With DFT (r2SCAN), we obtain for YScO₄ [Cm] (+2% biaxial strain in the (010) plane) an εs of 13. Calculations on Rb₃TaS₂Se₂ [Fmm2] with DFT (r2SCAN) yield an εs of 7. Calculations on FrGaO₂ [I-42d] with DFT-PBEsol yield an εs of 14. With DFT (r2SCAN), we obtain for KB2AsO6 [R-3] an εs of 7. With DFT (r2SCAN), we obtain for ilmenite CdSnO₃ [R-3] (-2.4% biaxial strain in the (10-10) plane) an εs of 11. Calculations on K₂SrSnS₄ [I-42m] (-4.5% biaxial strain in the (001) plane, other dimensions held) with r2SCAN+D3(BJ) yield an εs of 9. With r2SCAN+D3(BJ), we obtain for RbBrF₂ [P6₃/mmc] an εs of 5. With DFT-PBEsol, we obtain for ScInS₃ [R3c] an εs of 22.